{"formula": "rutile TiO2 with 1 Mg for Ti and 1 O vacancy in 8 formula units", "case": "lowest arrangement found, (110) film clamped to the lattice of SnO2, space group P1, the ideal rutile cell's axes a ≤ b", "xc": "LDA", "remark": "the same calculation in r2SCAN+rVV10 missed its lab check; for one orientation of the dopants; the film keeps a shear from its dopants' order; the cell is polar, so this may be a frozen ferroelectric's response; r2SCAN+rVV10 missed a lab check of how strain shifts anatase's soft mode; undoped rutile TiO2 comes out much too soft", "frequency of the soft mode polarized along a [cm⁻¹]": 288, "soft-mode fraction of the ionic dielectric constant along b": 0.13}
{"formula": "polar Pca2_1 HfO2(111) slab between the (0001) faces of two ruthenium electrodes shorted together", "case": "6 cation planes thick, hcp Ru strained to fit the film, abrupt single-domain model, polarization counted from cubic fluorite, with 1/2 H added for each outermost cation at its top interface, polarized toward the top interface", "xc": "r²SCAN+rVV10", "remark": "the same calculation in HSE06 missed its lab check", "conduction-band offset from the electrode Fermi level (P away from the interface) [eV]": 2.11, "electron Schottky barrier height with polarization pointing toward the interface [eV]": 2.22, "hole Schottky barrier height with polarization pointing away from the interface [eV]": 2.86, "hole Schottky barrier height with polarization pointing toward the interface [eV]": 2.75}